DFT results

an excess fluorine atom in a-Ta36Si14N50 (mean over cells, at the highest saddle of the easiest endless path) was studied in r²SCAN (remark: a learned potential made the glass), where its distance from F to the nearest host atom equals 1.99 Å and its coordination number of F equals 4.3.